formula, space group, case, theory, remark, result
ZrAg₂KCsS₄, P2, +2.4% biaxial strain in the (010) plane, PBEsol, -, strain energy per atom 5.287 meV per atom; mean in-plane stress σ∥ (positive = tensile) 1.246 GPa
GaAl3P2Sb2, R3m, +1.2% shear strain between [11-20] and [1-100], PBEsol, -, strain energy per atom 0.229 meV per atom; σ_shear 0.321 GPa
NbRbSe₃, Cmc2₁, -1% biaxial strain in the (001) plane, r²SCAN, -, strain energy per atom 0.796 meV per atom; mean in-plane stress σ∥ (positive = tensile) -0.450 GPa
zirconium germanate (ZrGeO₄), I4₁/amd, "+1% biaxial strain in the (001) plane, other dimensions held", rigid-ion Morse (force field), -, strain energy per atom 4.235 meV per atom; mean in-plane stress σ∥ (positive = tensile) 5.589 GPa
CsCl-type VFe, -, "-3% biaxial strain in the (001) plane, other dimensions held", PET-OMat-S (machine-learned potential), -, strain energy per atom 30.47 meV per atom; mean in-plane stress σ∥ (positive = tensile) -14.46 GPa
Au2AsPO8, C2, +2.4% uniaxial strain along [010], PET-OMat-S (machine-learned potential), doubtful: it relaxed to a cell whose proportions differ from the given one's by over 8%, strain energy per atom 0.160 meV per atom; uniaxial normal stress (compression negative) 0.117 GPa
Al₃As₂Sb, I4̄m2, -4.5% biaxial strain in the (001) plane, PET-OMat-S (machine-learned potential), -, strain energy per atom 33.53 meV per atom; mean in-plane stress σ∥ (positive = tensile) -4.878 GPa
brookite titanium dioxide, -, +6.75% shear strain between [100] and [001], CHGNet 0.3.0 (machine-learned potential), -, strain energy per atom 10.39 meV per atom; σ_shear 4.530 GPa